L12 TiZn3 in Pm-3m, (111) surface, 6.7 Å film by DFT-PBE (remark: doubtful: it includes the strain energy of another functional's geometry) => surface energy 1.5 J/m2